Calculated properties

compound, case, theory, remark, lowest formation energy of an interfacial Al vacancy (against bulk Al) [eV], lowest formation energy of an interfacial Al interstitial (against bulk Al) [eV]
the coherent interface of Al(111) with Ti-terminated TiN(111), "matched at 1:1 surface cells, rotated by 0°, TiN strained by -5.6% and -5.6%", r2SCAN meta-GGA, "an idealized interface; the partner is strained, as a thick film wouldn't be", 0.65, 3.43